{"formula": "ruthenium monoaluminide", "sg": "Pm-3m, #221", "case": "[001] step on the (110) surface, unreconstructed, one layer high, from the vicinal (430) surface with terraces 14.7 Å wide, second lowest-energy edge termination in PBEsol at midway chemical potentials, whose least coordinated atom is Ru with 8 neighbours, with 0.5 fewer Al atoms per period than the crystal and its terraces would have", "xc": "LDA on rescaled PBEsol geometries", "remark": "such dipoles came out smaller than the few measured ones", "electric dipole moment of one repeat length of step (positive for work function change ΔΦ < 0) [D]": 0.121}